First-principles data

Compound & Space group & System & Functional & Result \\
\hline
YSc2InN4 & Pmmm & +2.25% biaxial strain in the (010) plane & TM & strain energy 13.52 meV atom⁻¹; average in-plane stress (tensile positive) 7.590 GPa \\
Rb3WO3F3 & R3 & +3% shear strain between [1-100] and [11-20] & PBEsol & strain energy 0.672 meV atom⁻¹; shear stress component 0.381 GPa \\
CdHgZn2S4 & P-42m & +3.6% shear strain between [110] and [001] & Stillinger-Weber (force field) & strain energy 2.451 meV atom⁻¹; shear stress component 1.027 GPa \\
HgZnSn2Sb4 & I-4 & +3% shear strain between [110] and [001] & r2SCAN+D3(BJ)-ATM & strain energy 2.723 meV atom⁻¹; shear stress component 0.909 GPa \\
SbS2 & C2/m & +0.5% biaxial strain in the (001) plane & r2SCAN+rVV10+SOC & strain energy 0.335 meV atom⁻¹; average in-plane stress (tensile positive) 0.459 GPa \\
GaAs & P42/mnm & +1.2% biaxial strain in the (001) plane & PET-OMat-S (machine-learned potential) & strain energy 2.468 meV atom⁻¹; average in-plane stress (tensile positive) 1.263 GPa \\
RbTaF6 & Fm-3m & -1% uniaxial strain along [001] & PET-OMat-S (machine-learned potential) & strain energy 0.305 meV atom⁻¹; tension-positive uniaxial stress -0.383 GPa \\
NiSi2 & Fm-3m & -2.25% biaxial strain in the (110) plane, other dimensions held & GFN1-xTB (tight binding) & strain energy 10.36 meV atom⁻¹; average in-plane stress (tensile positive) -5.258 GPa \\
InAl3P3As & Pmm2 & -0.75% biaxial strain in the (001) plane & GFN1-xTB (tight binding) & strain energy 0.673 meV atom⁻¹; average in-plane stress (tensile positive) -0.636 GPa \\
BaAgAuF6 & C2 & +4.5% shear strain between [001] and [010] & vdW-DF-C09 & strain energy -0.204 meV atom⁻¹; shear stress component -0.077 GPa \\
ZrHf2SSe5 & P3m1 & -1.5% uniaxial strain along [11-20], other dimensions held & r2SCAN+rVV10 & strain energy 2.309 meV atom⁻¹; tension-positive uniaxial stress -2.012 GPa \\
body-centered cubic Nb & - & -2% biaxial strain in the (001) plane & SevenNet-0 (machine-learned potential) & strain energy 6.536 meV atom⁻¹; average in-plane stress (tensile positive) -2.870 GPa \\
Sr2Li2HfSe5 & C2/m & -1.5% biaxial strain in the (001) plane, other dimensions held & BEEF-vdW & strain energy 4.002 meV atom⁻¹; average in-plane stress (tensile positive) -1.718 GPa \\
YInGe2O7 & C2 & +2% biaxial strain in the (001) plane & PET-OMAD-S (machine-learned potential) & strain energy 5.539 meV atom⁻¹; average in-plane stress (tensile positive) 3.317 GPa \\
Al2PSb & P3m1 & +3% uniaxial strain along [11-20] & TM & strain energy 6.127 meV atom⁻¹; tension-positive uniaxial stress 2.657 GPa \\
γ-GaSe & R3m & +3% shear strain between [11-20] and [1-100] & rVV10 & strain energy 2.293 meV atom⁻¹; shear stress component 0.955 GPa \\
half-Heusler HfPtGe & F-43m & +2.4% uniaxial strain along [001] & rSCAN & strain energy 4.246 meV atom⁻¹; tension-positive uniaxial stress 2.956 GPa \\
Ga2AlNP2 & P3m1 & +3% biaxial strain in the (0001) plane, other dimensions held & r²SCAN & strain energy 21.60 meV atom⁻¹; average in-plane stress (tensile positive) 6.342 GPa \\
wurtzite CdSe & P63mc & +2% biaxial strain in the (10-10) plane & r²SCAN & strain energy 4.573 meV atom⁻¹; average in-plane stress (tensile positive) 1.385 GPa \\
MgHgGe2As4 & I-4 & +2.4% uniaxial strain along [001] & PET-OMAD-S (machine-learned potential) & strain energy 1.761 meV atom⁻¹; tension-positive uniaxial stress 0.972 GPa \\
InGa2AlSb4 & I-4 & +2% uniaxial strain along [110] & r2SCAN+SOC & strain energy 2.909 meV atom⁻¹; tension-positive uniaxial stress 1.514 GPa \\
AlInGa2S4Se2 & P1 & +2.4% uniaxial strain along [010], other dimensions held & PBEsol & strain energy 2.239 meV atom⁻¹; tension-positive uniaxial stress 1.235 GPa \\
In2Al2PAs3 & P3m1 & +1.2% biaxial strain in the (10-10) plane & r²SCAN & strain energy 3.072 meV atom⁻¹; average in-plane stress (tensile positive) 1.626 GPa \\
Ag2O3 & Fdd2 & -1.5% uniaxial strain along [001] & vdW-DF2 & strain energy 0.330 meV atom⁻¹; tension-positive uniaxial stress -0.509 GPa \\